Calculated properties

InSbSeTe2 (space group C2/m, #12) | r2SCAN+D3(BJ) (remark: doubtful: the gap is so narrow that the bands may be crossed or inverted) | computed smallest direct gap: 0.158 eV
Al2NP (space group P3m1), +1.6% biaxial strain in the (11-20) plane | GAM (remark: without LO-TO splitting) | top zone-centre optical mode: 602 1/cm
PbCdSn2Te3Se (space group Pmmm, #47) | PET-MAD-S 1.6 (machine-learned potential) (remark: doubtful: the cell and its end members may not have kept one structure) | energy relative to the composition-weighted average of PbCdSn2Se4 and PbCdSn2Te4 in their Pmmm forms: 11.12 meV atom⁻¹
ordered PbS0.8Te0.2 (space group R-3m, #166), (11-20) plane strained biaxially by -1% | PET-OMat-S (machine-learned potential) | atomic volume: 28.3 Å^3/atom
CdSc2InN (space group P4/mmm) | HSE06 hybrid DFT (remark: without LO-TO splitting) | top zone-centre optical mode: 361 1/cm
ordered InP0.5Sb0.5 (space group P3m1, #156) | r2SCAN+SOC | atomic volume: 30.3 Å^3/atom
trilithium tantalate (Li3TaO4) (space group C2/m, #12), (001) plane strained biaxially by -1% | GGA-PBEsol | static dielectric constant: 28.6
intermetallic BaMg2CdGa (space group I4mm, #107) | r2SCAN meta-GGA | mean density of states in a window of roughly ±0.2 eV centred on EF: 0.566 states/eV per atom | direction-averaged ωp: 4.207 eV | Drude ħω_p (ab-plane component): 3.745 eV | free-carrier plasma energy in the c direction: 5.005 eV | product of resistivity and electron mean free path, averaged over directions: 18.09 10⁻¹⁶ Ω m² | bulk resistivity × MFP, basal plane: 19.54 10⁻¹⁶ Ω m²
In4GaN2Sb3 (space group R3m) | r2SCAN meta-GGA | density: 6.069 g/cm^3 | average nearest-neighbor distance: 2.379 angstrom | cell parameter a: 4.080 angstrom | lattice parameter c: 52.52 angstrom | mean distance between the Ga site and its first-shell neighbors: 1.930 angstrom
Cs3Ag3P2 (space group R-3m) | GGA-PBEsol (remark: doubtful) | CBM effective mass: 0.31 m0
intermetallic PdGa7 (space group Fm-3m, #225) | PET-OMAD-S (machine-learned potential) | second-order elastic constant C11: 74.87 GPa | second-order elastic constant C12: 77.76 GPa | second-order elastic constant C44: -7.01 GPa
SrPb2O2I2 (space group C2/m, #12) | DFT-LDA | hole conductivity effective mass (directional harmonic mean): 1.922 m0